First-principles data

With HSE06, we obtain for ordered In$_{0.5}$Ga$_{0.5}$P (R3m) (ordered, space group R3m, 12% unlike pairs) (remark: doubtful: it includes the strain energy of another functional's geometry) an energy relative to the R3m ordering with 25% unlike pairs of -0.588 meV atom⁻¹.
With HSE06, we obtain for Mg$_2$Hg$_2$ZnTe$_5$ (R3m) (ordered, space group R3m, 12% unlike pairs) (remark: doubtful: it includes the strain energy of another functional's geometry) an energy relative to the R3m ordering with 25% unlike pairs of 1.678 meV atom⁻¹.
With HSE06, we obtain for Zn2SeTe (R3m) (R3m order with 50% unlike pairs) an energy relative to the R3m ordering with 25% unlike pairs of 1.722 meV atom⁻¹.
With Stillinger-Weber (force field), we obtain for ordered CdS$_{0.5}$Te$_{0.5}$ (R3m) (ordered, space group R3m, 38% unlike pairs) an energy relative to the R3m ordering with 25% unlike pairs of 0.096 meV atom⁻¹.